orthorhombic Ga4NP2Sb in No. 25 by PET-OMat-S (machine-learned potential) => formation energy -0.14 eV/atom
BaCuAl2 in R-3m by PBEsol => formation energy -0.21 eV/atom